Formula	Space group	System	Theory	Polarization anisotropy of the absorption onset with spin-orbit coupling [eV]	Upper limit of solar power conversion efficiency (PCE) for a 500 nm film with SOC included [%]	Electronic part of the relative permittivity at the IPA level with spin-orbit effects
trigonal Ga4Ge2As4H5BrCl4	P3m1, #156	gap: HSE06, wavelength: 589, thickness: 500	r2SCAN with spin-orbit coupling, by independent particles and with the shift to HSE06's gap	2.81	25.2	5.66